First-principles data

ScGaGe (Cmmm) by r²SCAN -> principal EFG component V_zz at the Sc site 0.91 ×10²¹ V/m², EFG asymmetry parameter η at the Sc site 0.55, absolute value of eQV_zz/h at the scandium nucleus 4.84 MHz, highest Sc NQR frequency 1.01 MHz, principal EFG component V_zz at the Ge site 14.6 ×10²¹ V/m², EFG asymmetry parameter η at the Ge site 0.58
Sr5Ga2As6 (Pbam) by HSE06 -> theoretical electronic band gap 0.6 eV
Na₄Pt₃O₈ (R-3m) by r²SCAN+SOC -> r2SCAN-calculated gap including spin-orbit effects 1.46 eV
Sr₂Pd₅Ag₁₂ (R-3m) by r²SCAN -> theoretical electronic band gap 0.0 eV
AgPtScO4 (Imma) by r²SCAN -> VB1–VB2 splitting 0.01 eV
Co₄In (I4/m) by r²SCAN -> 3d-projected local density of states at the Fermi level per eV per cobalt atom 0.75, 5s-projected local density of states at the Fermi level per eV per indium atom 0.053, 5p-projected local density of states at the Fermi level per eV per indium atom 0.24
La₂YRu (Pnma) by r²SCAN -> 5d-projected local density of states at the Fermi level per eV per lanthanum atom 0.88, 4f-projected local density of states at the Fermi level per eV per lanthanum atom 0.091, 4d-projected local density of states at the Fermi level per eV per yttrium atom 1.01, 4d-projected local density of states at the Fermi level per eV per ruthenium atom 0.42
AgAu₂Sn₄ (C2/m) by r²SCAN -> volume 24 Å³/atom
Bi₃Te₂Se₂ (C2/m) by r²SCAN+rVV10 (remark: metallic, and in good metals electrons carry most of the heat) -> Pugh's ductility index (B/G) 4.01, P-wave velocity V_P 2.33 km/s, transverse speed of sound 1.01 km/s, Debye-averaged speed of sound 1.14 km/s, Debye temperature 104 K, minimal lattice thermal conductivity (k_min) 0.23 W m-1 K-1
CaPd4ZnSn2 (R-3m), 119Sn Mössbauer spectrum by r²SCAN -> isomeric shift of Sn referred to CaSnO₃ or SnO₂ 1.64 mm/s, quadrupole splitting (QS) at the Sn site -0.82 mm/s, principal EFG component V_zz at the Sn site 9.94 ×10²¹ V/m², EFG asymmetry parameter η at the Sn site 0.00
BaCa₆V₄O₁₇ (R-3m) by r²SCAN -> in-plane (ab) electron effective mass 29 m0
FePdO₄ (I4₁md) by r²SCAN+U -> ħω_p 1.29 eV, Fermi velocity v_F (rms) 1.83 ×10⁵ m/s, figure of merit ρ_0λ 62.3 ×10⁻¹⁶ Ω m², lowest Drude plasma frequency 0.95 eV, maximum plasma energy ħω_p 1.43 eV, best-axis ρλ 54.5 ×10⁻¹⁶ Ω m²